{"formula": "Li₃TaSSe₃", "sg": "R3m", "xc": "GGA-PBEsol", "average volume per atom [Å3/atom]": 29}